{"formula": "HfZrTi₂As₂ (hafnium zirconium titanium arsenide)", "sg": "No. 107", "case": "P = 10 GPa", "xc": "DFT (r2SCAN)", "remark": "without LO-TO splitting", "maximum zone-center phonon frequency (no LO-TO splitting) [cm⁻¹]": 388}
{"formula": "PtAgC₄N₄", "sg": "No. 63", "xc": "r²SCAN+D3(BJ)", "volumetric mass density [g cm⁻³]": 3.795, "mean nearest-neighbour (NN) spacing [Å]": 1.333, "a-axis length [Å]": 10.46, "mean bond length between the Pt site and its 4 nearest neighbours [Å]": 1.974}
{"formula": "Ru-Pd-Zn compound RuPdZn₂", "sg": "No. 225", "xc": "MACE-MPA-0 (machine-learned potential)", "speed of sound (longitudinal, polycrystalline) [km/s]": 4.798, "polycrystalline transverse sound velocity [km/s]": 2.525, "Debye characteristic temperature from elastic data [K]": 347.7}
{"formula": "La-Ag-Mg-In compound LaAgMg₄In", "sg": "No. 123", "xc": "DFT (PBEsol)", "DOS within ~0.4 eV of E_F [states/eV per atom]": 0.520, "highest Γ-point phonon frequency of the simulation cell [cm⁻¹]": 242.7}